{"compound": "Zr9C8Sb2", "space_group": "P-6m2, no. 187", "method": "r2SCAN meta-GGA", "D_calc [g/cc]": 6.58, "energy relative to competing phases [meV/atom]": 39, "cohesive energy Ec [eV/atom]": 7.08, "density of states at the Fermi level [per eV per atom]": 0.24}
{"compound": "La2SnO5", "space_group": "P-1, no. 2", "method": "r2SCAN+rVV10", "E_form [eV/atom]": -3.1}
{"compound": "CaFe2O4-type strontium samarium oxide", "method": "r2SCANh", "remark": "4f levels left out", "calculated Eg^dir [eV]": 4.80, "calculated E_gap with SO coupling [eV]": 4.78}
{"compound": "CuSc2Te2F4", "space_group": "P4/mmm, no. 123", "method": "r2SCAN+rVV10", "mean atomic volume [Å³ per atom]": 20}